First-principles data

[DFT-PBEsol] NiTa3 (Pm-3n, no. 223), neutral nitrogen interstitial, 32-atom cell: density of states within about 0.4 eV of the Fermi level = 0.894 states/eV per atom
[DFT-r2SCAN] Co2Ni5Pd7 (P3m1, no. 156), manganese-for-nickel substitution (site 4 of 5), 20% Mn: density of states within about 0.4 eV of the Fermi level = 0.981 states/eV per atom, spin polarisation near the Fermi level = -62.55 %, net spin moment of the cell = 13.39 μB, largest spin moment on one atom = 3.893 μB
[DFT-r2SCAN] Cu4Ni (I4/mmm, no. 139), (101) face, 7.4 Å film: mean distance to the nearest neighbour = 2.444 Å, distance between the film's outermost nuclei = 6.782 Å, shortest distance between two atoms = 2.430 Å
[LAK] ordered MoS0.5Se1.5 (Pmm2, no. 25), iron-for-molybdenum substitution (site 3 of 4), 1 in 8: net spin moment of the cell = 2.055 μB, largest spin moment on one atom = 2.823 μB
[DFT-HSE06] AlAsB2P2 (C2, no. 5), selenium-for-phosphorus substitution (next to 2 Al and 2 B), 1 in 12: lattice constant a = 10.75 Å, lattice constant b = 4.895 Å, lattice constant c = 7.170 Å, mean distance from the doped site to its 4 nearest neighbours = 2.426 Å, change in volume per atom = 1.175 %
[DFT-r2SCAN] Ta5GaSi2 (I4/mcm), neutral Ga vacancy, 32-atom cell: density of states within about 0.4 eV of the Fermi level = 0.397 states/eV per atom
[DFT-r2SCAN] MgCd2Te3 (Cc), (010) surface, 6.9 Å film: electron affinity = 3.35 eV
[DFT-r2SCAN] Sc4CoPd2Zn (R-3m), (10-10) surface, 6.6 Å film: density of states within about 0.2 eV of the Fermi level = 0.774 states/eV per atom
[r2SCAN+SOC] AuSn2 (C2/c, no. 15), (001) face, 8.6 Å film (remark: doubtful: it includes the strain energy of another functional's geometry): surface energy = 0.57 J/m2
[DFT-PBEsol] F12FeMn3Sn2 (C2, no. 5): density = 4.294 g/cm³, mean distance to the nearest neighbour = 2.110 Å, lattice constant a = 11.55 Å, lattice constant b = 9.492 Å, lattice constant c = 5.499 Å, β of the conventional cell = 118.4 °
[DFT-PBEsol] MgNbRuAl (F-43m), (110) surface, 8.8 Å film: work function = 4.18 eV
[SevenNet-0 (machine-learned potential)] Ga2InN3Ti9 (P-3m1, no. 164): shear modulus (Hill average) = 62.95 GPa, Young's modulus (Hill average) = 165.3 GPa, highest zone-centre vibration of the computed cell = 455.0 cm⁻¹, Poisson's ratio (Hill average) = 0.313, longitudinal speed of sound in a polycrystal = 6.389 km/s, transverse speed of sound in a polycrystal = 3.331 km/s
[DFT-PBEsol] FePd8 (I4/mmm, no. 139): density of states within about 0.2 eV of the Fermi level = 1.027 states/eV per atom, spin polarisation near the Fermi level = -21.08 %, shear modulus (Hill average) = 71.16 GPa, Young's modulus (Hill average) = 191.1 GPa, elastic constant C11 = 320.1 GPa, elastic constant C12 = 113.5 GPa
[HISS] YIr2P2, (100) film, about 8 Å thick (on the ordered crystal's own axes), with Pt for the outermost Ir: work function = 4.49 eV
[PET-MAD-S 1.6 (machine-learned potential)] Cu2SeTe (I-42d): bulk modulus = 72 GPa
[DFT (LDA)] strontium metatantalate (P-31m, no. 162), (10-11) face, 10.4 Å film: electron affinity = 3.14 eV